Computed values

Compound  Space group  Theory  Computed smallest direct gap [eV]  experimental value
ScAl3CO4  R3m  HSE06  0.48  -
LiI  P63/mmc  r2SCAN+rVV10  3.51  LiI (NaCl structure, Fm-3m): band gap = 6.1 eV